## AcInS2 (space group P21/m)
MN15-L results
theoretical Eg^dir: 1.704 eV

## YGa2AlN4 (space group I-4)
GAM results
CBM effective mass: 0.26 m₀

## BaGaAs (space group P3m1)
MS2 results
heat of formation: -0.8 eV/atom

## GaPS2Se2 (space group P1)
r²SCAN results
wavenumber of the lowest-lying optical phonon at the Brillouin zone centre (negative if imaginary): 72.46 cm^-1
average high-frequency dielectric constant: 5.771
n_avg (long-wavelength limit, mean over directions): 2.402

## GaBP2 (space group R3m)
r2SCAN+D3(BJ) results
harmonic mean of the directional hole effective masses: 0.260 m₀

## ordered Hg0.25Mg0.75Te (space group Amm2)
GGA-PBEsol results
theoretical energy gap: 0.9 eV

## CdB2TiO6 (space group R-3)
GAM results
CBM effective mass: 2.55 m₀

## NaMgCuF6 (space group P312)
r2SCAN+SOC results
remark: doubtful
harmonic mean of the directional hole effective masses: 6.224 m₀

## Hf3Se2 (space group I4/mmm), uniaxial strain ε = +1% along [110]
optB88-vdW results
theoretical energy gap: 0.0 eV

## Cu2ZnSiS2Se2 (space group Fmm2), (001) biaxial strain, ε = -3%
HSE results
cell parameter a: 7.338 angstrom
unit-cell edge length b: 7.466 angstrom
cell length c: 11.28 angstrom
density: 4.758 g/cm^3
⟨dNN⟩: 2.241 angstrom
minimum distance from Zn to its nearest neighbors: 2.360 angstrom

## RbSbCl3F (space group P1)
GGA-PBEsol results
wavenumber of the lowest-lying optical phonon at the Brillouin zone centre (negative if imaginary): 39.39 cm^-1
average high-frequency dielectric constant: 2.987
n_avg (long-wavelength limit, mean over directions): 1.728

## NaAgF6 (space group R-3), -1% uniaxial strain along [1-100]
GGA-PBEsol results
wavenumber of the lowest-lying optical phonon at the Brillouin zone centre (negative if imaginary): 76.29 cm^-1
average high-frequency dielectric constant: 2.763
n_avg (long-wavelength limit, mean over directions): 1.662

## As2CuO4 (space group P4/ncc)
r2SCAN+D3(BJ)-ATM results
remark: not the ground state
largest local magnetic moment (spin contribution): 0.640 μB

## SrCa2LaIr (space group P4/mmm)
PET-OMat-S (machine-learned potential) results
elastic modulus C44: 15.87 GPa
isotropic Poisson ratio (VRH): 0.265
aggregate compressional wave velocity VP: 3.621 km/s
transverse sound velocity vt of the polycrystalline aggregate: 2.049 km/s
Debye temperature from elastic wave velocities: 203.2 K

## rubidium azide (RbN3) (space group P4/mmm)
SCAN results
average volume per atom: 19 Å^3/atom

## KO2Cl (space group C2/c)
r²SCAN results
CBM effective mass: 1.69 m₀

## SrAuCuSi2 (space group F222)
vdW-DF3-opt2 results
average volume per atom: 19 Å^3/atom

## FeTaCSe2 (space group P3m1)
r2SCAN+D3(BJ) results
remark: without LO-TO splitting
highest Γ-point phonon frequency: 634 cm^-1

## Sb2OSe2 (space group Cmc21)
vdW-DF2 results
theoretical energy gap: 0.8 eV

## NbCu2 (space group Immm), in the NbNi2 lattice
r²SCAN results
density of states within about 0.2 eV of the Fermi energy: 0.606 states/eV per atom
avg. Fermi velocity vF: 3.829 10⁵ m/s

## Al4CN2O (space group I-42m)
sX-LDA results
theoretical Eg^dir: 3.261 eV

## K2CaCl4 (space group C2/m), +2% biaxial strain in (010), no Poisson relaxation
r²SCAN results
static dielectric constant: 6

## In2SiSTe2 (space group P3m1)
HSE results
theoretical energy gap: 0.0 eV

## InGa5As6 (space group P3m1)
GFN1-xTB (tight binding) results
average volume per atom: 24 Å^3/atom